## Rh on Cu's site in amorphous Cu50Ta50, mean over sites
RPBE on r2SCAN geometries results
remark: not checked against measurements; a learned potential made the glass; only 2 sites gave a value
substitution energy (against bulk Rh and bulk Cu): -1.07 eV

## InGaZnO4 (amorphous), Ga atom (bonded to 4 O; 2.27 Å from the defect) at interstitial H (charge -1; as a hydroxyl; nearest metals Ga at 2.3 Å, Ga at 2.4 Å, Ga at 2.7 Å, Zn at 2.7 Å and Zn at 2.7 Å)
LAK on r2SCAN geometries results
remark: such values missed their lab check; a learned potential made the glass; the structure isn't a minimum in HSE06; it may ionize in a larger cell; metals trap two of the electrons, and in HSE06 such forms are almost never as stable as charge +1; includes a lasting rearrangement of the glass
quadrupole coupling C_Q of ⁷¹Ga: -10.9 MHz

## tetragonal (P42/nmc) ZrO2, clamped to the polar phase's (101) plane at -3% biaxial strain, in its own lowest orientation
r2SCAN+rVV10 results
volume per cation site: 32.77 Å³
mean in-plane stress (positive if tensile): -10.8 GPa

## the gas-phase dissociative ionization e⁻ + MoO2(acac) → MoO(acac) + O⁺ + 2 e⁻, acac: acetylacetonato
r2SCAN-D4//ωB97X-D3(BJ) results
remark: not checked against measurements; a ground state's spin is unsure
thermochemical threshold energy at 0 K: 20.38 eV

## reaction MoO2Br(g) + e⁻ → MoO2⁺(g) + Br⁻(g) + e⁻
ωB97M-V//ωB97X-D3(BJ) results
remark: not checked against measurements
thermochemical threshold energy at 0 K: 9.23 eV

## CoI adsorbed on CoAl(110) exposing both Al and Co atoms
rev-vdW-DF2 results
remark: the program warned about an electronic state
shortest bond from adsorbate Co to surface Co: 2.20 Å
shortest bond from adsorbate Co to surface Al: 2.54 Å
shortest bond from adsorbate I to surface Co: 2.65 Å
shortest bond from adsorbate I to surface Al: 3.10 Å
Co-I bond length within the adsorbate: 3.05 Å

## gas-phase electron-impact dissociative ionization e + InHF → InH⁺ + F + 2e
PBE0-D3(BJ)//ωB97X-D3(BJ) results
remark: not checked against measurements
thermochemical threshold energy at 0 K: 11.48 eV

## MoF6 adsorbed at the bare (010) face of α-MoO3, not dissociated, surface concentration 0.77E14 cm-2
r2SCAN+rVV10 results
net Bader charge on the adsorbate: -0.02 e
vacuum level shift on adsorption: -0.11 eV

## Mg3Au (space group P6_3/mmc, No. 194), r2SCAN lattice parameters and atomic positions
r2SCAN + spin-orbit coupling + Boltzmann transport with a constant mean free path results
remark: the same calculation in r2SCAN missed its lab check
apparent carrier density from the size of the mean Hall coefficient at 295 K: 2.37 ×10²² cm⁻³
Hall mobility at 295 K per nm of mean free path: 1.66 cm²/(V s)

## amorphous SiO2 with 4.1 OH groups/nm², C atom (in C12H34N4Zr; bonded to 3 H and C; 1.3 Å above the adsorbate-free surface's top heavy atom; one of 3 alike) of reacted Zr(NEtMe)4 (turned into C12H34N4Zr (with H2 from the slab, on O)), 0.69 nm⁻² coverage
PBEsol ΔSCF on r2SCAN+rVV10 geometries results
remark: not checked against measurements; one small patch, and a learned potential made the glass; the surface is metastable, as it has a lower form; other products may be lower
core-level C 1s binding-energy shift (relative to C bonded to 3 H and C in gaseous Zr(NEtMe)4): 0.46 eV

## ceria (CeO2) (space group Fm-3m), La on Ce's site
DD-RSH-CAM results
remark: this method missed its lab check
highest stable charge: 3 e
lowest stable charge: -1 e

## In2O3 (amorphous), O atom (bonded to 4 In; 3.16 Å from the defect) at interstitial H (charge +1; as a hydroxyl; nearest metals In at 2.5 Å, In at 2.6 Å, In at 2.7 Å, In at 2.7 Å and In at 2.7 Å)
r²SCAN results
remark: such values missed their lab check; a learned potential made the glass; the sign means little, as η is near 1
quadrupole coupling C_Q of ¹⁷O: 2.29 MHz
field-gradient asymmetry η: 0.91

## NbRh3 (space group P6_3/mmc, No. 194), r2SCAN lattice parameters and atomic positions
r2SCAN + Boltzmann transport with a constant relaxation time results
remark: this method missed its lab check on Hall coefficients for a constant mean free path; may not be converged
ordinary weak-field Hall coefficient at 295 K (negative if electron-like) (field along a): 2.29 ×10⁻¹⁰ m³/C
ordinary weak-field Hall coefficient at 295 K (negative if electron-like) (field along c): 4.66 ×10⁻¹⁰ m³/C
ordinary weak-field Hall coefficient at 295 K (negative if electron-like) (averaged over directions): 3.08 ×10⁻¹⁰ m³/C

## Al2Ti (space group Cmmm, No. 65), V_Al, axes labelled so that a is shorter than b
RPBE + transition-state theory with r2SCAN vibrations results
remark: the same calculation in r2SCAN missed its lab check on diffusion in compounds
log10 of the defect's own diffusion coefficient in cm²/s at 300 °C (along a): -10.5

## gas-phase reaction Rh(hfac)3 → Rh(hfac)2 + hfac, hfac: hexafluoroacetylacetonato
a collision-limit estimate on ωB97M-V//PBE0-D3(BJ) results
remark: not checked against measurements
log10 of an upper bound on the high-pressure rate constant in s⁻¹ (200 °C): -9.8
log10 of an upper bound on the high-pressure rate constant in s⁻¹ (300 °C): -4.2
log10 of an upper bound on the high-pressure rate constant in s⁻¹ (400 °C): -0.2

## 3C-SiC (space group F-43m, No. 216), Sr_C, 1×10²⁰ cm⁻³ of defects in the +4 charge state, neglecting phonon-carrier scattering
HSE06 (partly with r2SCAN force constants) + T-matrix and Boltzmann transport results
remark: the same calculation in r2SCAN missed its lab check on dopants that give free carriers; the defect's scattering is probably a little low; from a small supercell, whose images affect the defect strongly; rough, as an atom is too loosely held to be harmonic
lattice thermal conductivity at 300 K (free paths limited by boundaries to 20 nm): 26.4 W/(m K)
lattice thermal conductivity at 300 K (free paths limited by boundaries to 100 nm): 55.5 W/(m K)
lattice thermal conductivity at 300 K (free paths limited by boundaries to 1000 nm): 98.8 W/(m K)

## isolated slab with 5 metal-atom layers built from bulk P21/c HfO2 in the (111) orientation, 2×1 lateral cell, bare surfaces
r2SCAN+rVV10 results
remark: not checked against measurements; the k-mesh can miss a band edge
ionisation energy (mean of both faces): 7.18 eV
electron affinity (mean of both faces): 2.63 eV
calculated band gap (counting any surface states): 4.55 eV

## CsCl-type IrAl(110) with one surface Ir vacancy per cell, 101 Å² surface supercell
PBEsol + Boltzmann transport results
remark: the same calculation in r2SCAN missed its lab check on pure metals; a wider cell would probably scatter more
diffuseness 1 - p of electron scattering (share of drift momentum lost, 0 if specular): 0.466
added resistivity times thickness per surface of a thick film (averaged over current directions): 19.01 μΩ cm nm
added resistivity times thickness per surface of a thick film (current along [001]): 16.20 μΩ cm nm
added resistivity times thickness per surface of a thick film (current along [1-10]): 21.70 μΩ cm nm
diffuse-scattering cross-section per defect: 23.6 Å²
rise in resistivity times thickness over the clean surface's, scaled to one defect per nm²: 9.63 μΩ cm nm

## Ti5Si3 (space group P6_3/mcm, No. 193), diffusion of interstitial O, fastest direction: [001], at 1 bar H2O and 1 bar H2, dilute limit, compound formation neglected
PBEsol + harmonic transition-state theory on rescaled r2SCAN geometries and vibrations results
remark: not checked against measurements; beyond the dilute limit, so only a formal value
log10 of the permeability in atoms/(m s) (100 °C): 28.2
log10 of the permeability in atoms/(m s) (400 °C): 24.4
log10 of the permeability in atoms/(m s) (800 °C): 22.8

## bare CoSi2(111), ending in a Si-Co-Si trilayer, surface Co atom (bonded to 7 Si, and to Cl and Mo of the adsorbate; 0.4 Å below the adsorbate-free surface's top heavy atom) beside reacted MoCl5 (split into Cl3Mo (on Co and Si), Cl (on Co and Si) and Cl (on Si)), coverage 0.91 per nm²
RPBE ΔSCF on r2SCAN+rVV10 geometries results
remark: its lab check passed, but had no case like this; its calibration, in a metal, may not carry over; other products may be lower
core-level Co 2p3/2 binding energy (from the Fermi level, calibrated to one measured line): 778.44 eV

## C (space group Fd-3m), slip by 1/6[11-2] on (111), in the glide set, under 2% compressive biaxial strain in the plane
LDA on r2SCAN geometries results
remark: not checked against measurements
unstable stacking fault energy (relaxed only along the normal): 6422 mJ/m²
fault energy after the whole slip (relaxed only along the normal): 149 mJ/m²

## reaction Si(CH3)(OC(CF3)(CHC(CF3)(O)))* → hfac* + SiCH3* on Cu(111), hfac: hexafluoroacetylacetonate
harmonic transition-state theory on r2SCAN+rVV10//rev-vdW-DF2 results
remark: the same calculation in rev-vdW-DF2 missed its lab check on barriers
log10 of the forward rate constant in s⁻¹ (200 °C): 4.9
log10 of the forward rate constant in s⁻¹ (300 °C): 6.4
log10 of the forward rate constant in s⁻¹ (400 °C): 7.5
log10 of the backward rate constant in s⁻¹ (300 °C, per site at unit coverages): 10.3

## ZB Al0.83Sc0.17N containing 8.33% yttrium (cation basis), fully relaxed Al36Sc8Y4N48 supercell, one special quasi-random structure
r²SCAN results
remark: not checked against measurements
energy relative to the wurtzite phase: 89.4 meV per formula unit

## pair of neutral Kr and Te atoms in vacuum, lowest potential curve found, separated-atom asymptote set to zero
scalar-relativistic PBE0 results
remark: not checked against measurements
interaction energy (1.3 Å apart): 75.09 eV
interaction energy (1.4 Å apart): 51.83 eV
interaction energy (1.5 Å apart): 35.64 eV
interaction energy (1.6 Å apart): 24.41 eV
interaction energy (1.8 Å apart): 11.37 eV
interaction energy (2 Å apart): 5.315 eV

## HF-promoted aqueous hydrolysis of the Si-Si bond of SiH(SiH3)2-SiH3 (Si cluster model), adduct-free direct pathway, 1 M etchant, 3 added explicit waters
ωB97M-V/C-PCM//B3LYP-D4 results
remark: this method missed its lab check; the change with temperature is unreliable
log10 of the Eyring rate per bond in s⁻¹ (80 °C, 1 mol/L of etchant): -13.3

## (43-71) twin boundary in WC-type TaN
RPBE results
remark: not checked against measurements; a lower structure may exist
grain boundary energy: 2.455 J/m²

## sapphire (Al2O3), C_Al-N_O complex, charge 0, atom: O with 1 C at 1.36 Å and 2 Al at 1.97 to 2.21 Å, 1.4 Å from the defect
r2SCAN ΔSCF results
remark: such values missed their lab check
core-level O 1s binding-energy shift (relative to the perfect crystal): 1.71 eV
initial-state part of the O 1s shift (relative to the perfect crystal): 1.97 eV
final-state (screening) part of the O 1s shift (relative to the perfect crystal): -0.26 eV

## Pca2₁ HfO2 with 6.25% Nd on cation sites, compensated by vacancies on 1.56% of O sites, (111)-oriented film, ε = -2% (biaxial), one Hf30Nd2O63 special quasirandom structure, monodomain, x1 along the long cell axis, x3 along P referenced to fluorite
GGA-PBEsol results
remark: not checked against measurements
piezoelectric constant d33,f of a clamped film (along its normal): -3.87 pm/V

## wurtzite AlN with Gd on 16.7% of the cation sites, stress-free, one quasi-random Al40Gd8N48 cell, lowest unconstrained path found for polarization reversal in 48 formula units
r2SCAN+rVV10 results
remark: not checked against measurements
switching barrier: 64.0 meV per formula unit

## an isolated pair of neutral Cl and Mo atoms, lowest electronic state found, spin-unrestricted
scalar-relativistic MP2 results
remark: unlike r2SCAN's
net number of unpaired spins (0.4 Å apart): 1
net number of unpaired spins (0.45 Å apart): 1
net number of unpaired spins (0.9 Å apart): 1
net number of unpaired spins (1.4 Å apart): 1
net number of unpaired spins (1.5 Å apart): 3

## rutile GeO2 (space group P42/mnm), vacancy of Ge next to interstitial H, charge -3
r²SCAN results
remark: such values missed their lab check
initial-state O 1s binding-energy shift from the perfect crystal (one atom 1.4 Å from the defect's centre): -0.66 eV
initial-state O 1s binding-energy shift from the perfect crystal (one atom 1.9 Å from the defect's centre): -2.54 eV
initial-state O 1s binding-energy shift from the perfect crystal (one atom 2.0 Å from the defect's centre): -2.30 eV
initial-state O 1s binding-energy shift from the perfect crystal (one atom 2.1 Å from the defect's centre, the lower in value of 2 sorts there): -2.56 eV
initial-state O 1s binding-energy shift from the perfect crystal (one atom 2.1 Å from the defect's centre, the higher in value of 2 sorts there): -2.32 eV
initial-state O 1s binding-energy shift from the perfect crystal (one atom 2.5 Å from the defect's centre): -2.79 eV

## (111) facet of NiSi, Ni/Si-terminated, with adsorbed CHC, lateral cell area: 1.16 nm²
optB88-vdW//rev-vdW-DF2 results
remark: not checked against measurements; the surface itself rearranges
mean formation energy per adsorbate (10.4 per nm², against CH4(g) and H2(g)): 3.71 eV